Simulation summary

| compound | symmetry | system | theory | remark | ε_⊥ (normal to the (010) plane) [%] |
|---|---|---|---|---|---|
| AuInO3 | C2/c | -2% biaxial strain in the (010) plane | PBE | - | 0.890 |
| monoclinic ZnSnS2 | Pm | (010) in-plane biaxial strain of -4.5% | rev-vdW-DF2 | - | 2.263 |
| monoclinic PtRuGeSi | P21 | (010) in-plane biaxial strain of +3% | PBE | - | -3.244 |
| orthorhombic Ga2Zn2Au | Ccc2 | (010) in-plane biaxial strain of -1% | PBE | doubtful | 1.096 |